{"compound": "θ-Al₂O₃", "space_group": "No. 12", "system": "Al-site Si adjacent to Al-site Si (SiAl–SiAl), charge -1, spin 1/2, on the Al site with 4 O at a mean 1.77 Å and the Al site with 6 O at a mean 1.93 Å, about Cs symmetry, nucleus: O with 4 Al at 1.82 to 2.00 Å, 3.71 Å from the atom with the most spin, mean of 2 alike", "method": "DD-PBE0 on HSE06 geometries", "remark": "this charge is never the stable one", "¹⁷O Fermi contact term [MHz]": -31.9, "anisotropic part b of the ¹⁷O hyperfine interaction (A∥ = a_iso + 2b) [MHz]": -3.36, "CQ(¹⁷O) [MHz]": -1.01, "integrated spin magnetization in the atom's Voronoi volume [electrons]": 0.032}
{"compound": "bixbyite In₂O₃", "system": "Cu interstitial (Cuᵢ)", "method": "DD-RSH-CAM", "remark": "a lower state may be missing; this method missed its lab check on levels", "zero-phonon line (ZPL) for electron capture at q = +3 [eV]": 2.99, "E_rel (e⁻ capture at q = +3) [eV]": 1.29, "mean phonon energy ħω for electron capture at q = +3 [meV]": 45, "lower limit on the Huang–Rhys factor for electron capture by a center of charge +3": 28.7, "classical barrier for electron capture by multiphonon emission at a center of charge +3 [eV]": 0.57, "PL peak position for radiative electron capture by the +3 charge state [eV]": 1.71}
{"compound": "m-HfO₂(-111)-supported Nb_3 cluster (bare support)", "system": "lowest in energy among the heaped or upright isomers", "method": "r2SCAN+rVV10", "remark": "the heaped form may be barely stable, or a saddle", "minimum Nb-Nb interatomic distance in the cluster [Å]": 2.19, "min. distance to a surface oxygen atom [Å]": 2.01, "cluster charge by Bader (QTAIM) partitioning [e]": 0.68, "μ_spin(cluster), Hirshfeld [μ_B]": 0.6, "E_adh (vs. isolated cluster at its as-adsorbed geometry, positive if bound) [eV]": 4.58}
{"compound": "adsorption of Si₂Cl₆ on fluorinated anatase TiO₂(101) bearing 5.2 terminal and 5.2 bridging F per nm²", "system": "not dissociated, surface concentration 0.86E14 cm-2", "method": "HSE06-D3//r2SCAN+rVV10", "remark": "not checked against measurements", "adsorption energy, defined as E(adsorbate/surface) − E(surface) − E(free adsorbate) [eV]": -0.69}
{"compound": "the reaction (CH3)2NNH2* → CH3N(CH2)NH2* + H* on Ir(111) precovered with 7.8 Cl per nm²", "system": "1.03 nm² cell", "method": "RPBE//rev-vdW-DF2", "remark": "the search may have missed a lower arrangement of the layer; any barrier to entering the layer is left out", "transition-state energy referenced to the vapor-phase reactant [eV]": 1.57}
{"compound": "an N vacancy with added OH near the interface of Al2O3 on GaN(0001)", "system": "1.5 Å into the GaN from interface 1, the Ga face, (0001), of GaN against Al2O3", "method": "HSE06", "remark": "one site in one model; shallow levels aren't counted; the passivant doesn't stay bonded at the defect", "stable charge state q at EF = EV (GaN) [e]": 2, "equilibrium charge state with EF at the conduction band edge of GaN [e]": 0.00}
{"compound": "orthorhombic Ni₂Si", "space_group": "No. 62", "system": "diffusion of interstitial Ar, resting state: Ar_Si + kicked-out Si", "method": "PBEsol on rescaled r2SCAN geometries", "remark": "not checked against measurements; the whole cell distorts with the interstitial, so it may depend much on the cell's size; the small cell strains the interstitial, raising its energy; the small cell strains the saddle, raising its energy; one hop wasn't confirmed by a DFT saddle, so a barrier may be higher; a lower path may have been missed; reaching this path from the most stable site may cost more", "classical migration barrier in the [010] direction (no zero-point correction) [eV]": 0.71, "diffusion barrier along [010] with r2SCAN zero-point correction [eV]": 0.70}
{"compound": "Ru(hfac)2(CO)2 adsorbed on Ru(0001) precovered with 3.8 NH per nm²", "system": "1.59 nm² cell, hfac: hexafluoroacetylacetonate", "method": "r2SCAN+rVV10//rev-vdW-DF2", "remark": "the same calculation in rev-vdW-DF2 missed its lab check on clean surfaces", "energy of adsorption (negative = exothermic) [eV]": -3.67, "adsorption energy penalty vs. the clean surface (positive = weaker binding) [eV]": 0.79}
{"compound": "alpha-GaN", "system": "Ga-site Ca adjacent to Ga-site Fe (CaGa–FeGa), charge 0, spin 2, about Cs symmetry, nucleus: Ca with 4 N at 2.21 to 2.28 Å, part of the defect, 3.15 Å from the atom with the most spin", "method": "HSE06", "remark": "the isotropic part lacks core polarization", "A_iso(⁴³Ca) [MHz]": -0.21, "anisotropic ⁴³Ca hyperfine constant b (A∥ = a + 2b) [MHz]": 0.42}
{"compound": "vacancy-compensated Ba-doped Pca2₁ Hf₀.₅Zr₀.₅O₂, Ba on 3.12% of cation sites and vacancies on 1.56% of O sites", "system": "epitaxially strained to the (001) plane of the polar phase at -2% biaxial strain, in its own lowest-energy orientation, single Zr₁₆Hf₁₅BaO₆₃ SQS", "method": "r2SCAN+rVV10", "remark": "not checked against measurements", "total energy relative to the ferroelectric orthorhombic (Pca2_1) film [meV per formula unit]": -22.7}
{"compound": "tungstenite (WS₂)", "space_group": "No. 194", "system": "S-site N adjacent to S-site N (NS–NS), 2H polytype, at the measured lattice, charge 0, Cs symmetry, local vibrational mode: the 6th highest of 8, shared by the defect's N and N", "method": "r2SCAN", "change in harmonic vibrational wavenumber upon ¹⁵N labeling of both ¹⁴N atoms in the defect [1/cm]": -18.4}
{"compound": "Se-doped 3C-SiC (F-43m) with 3.12% of the C sites substituted (1.5×10²¹ cm⁻³)", "system": "neutral dopants in a periodic supercell, undoped r2SCAN lattice parameters, without SOC", "method": "HSE06 on r2SCAN geometries", "remark": "this method missed its lab check; the mass is rough, as the band is strongly mixed", "electron conductivity effective mass [m₀]": 0.382, "unscreened plasma frequency [eV]": 3.30}
{"compound": "w-AlN", "system": "Al-site Ge adjacent to Al-site Li (GeAl–LiAl), charge -1, atom: N with 1 Ge at 1.82 Å, 2 Al at 1.85 Å and 1 Li at 2.06 Å, 1.8 Å from the defect", "method": "r2SCAN", "net Bader charge on N in the ground state [e]": -2.06, "Bader charge difference Δq of N (defective minus pristine crystal) [e]": 0.35}
{"compound": "reaction Mo((CH3)3CN)2Cl2* → Mo((CH3)3CN)Cl2* + (CH3)3CN* on Mo(110) precovered with 3.4 C2H5 per nm²", "system": "simulation cell of 1.75 nm² in the surface plane", "method": "rev-vdW-DF2", "remark": "this method missed its lab check on clean surfaces' barriers", "transition-state energy referenced to the vapor-phase reactant [eV]": -3.27, "ΔΔE_TS (covered − clean, each vs. gas phase) [eV]": 1.83}
{"compound": "α-quartz SiO₂", "space_group": "No. 154", "system": "O-site F adjacent to O-site S (FO–SO), spin magnetic moments of 1 and 0 μB in charge states 0 and -1, respectively, metastable in charge state -1", "method": "r2SCAN", "remark": "one charge is never the lowest (negative U)", "mass-weighted lattice relaxation ΔQ between the 0 and -1 charge states [amu^½ Å]": 8.11, "maximum atomic displacement between charge states 0 and -1 [Å]": 0.62}
{"compound": "Be/Hf co-substituted AlN in the layered hexagonal phase, kept flat, with cation-site fractions of 8.33% and 8.33%, respectively", "system": "unstressed, disorder represented by a single Al₄₀Be₄Hf₄N₄₈ quasirandom cell", "method": "HSE06 on r2SCAN+rVV10 geometries", "remark": "not checked against measurements", "valence band offset relative to the wurtzite phase (anion-aligned) [eV]": 1.10, "conduction-band offset relative to the wurtzite phase, aligned at the anions [eV]": 0.51}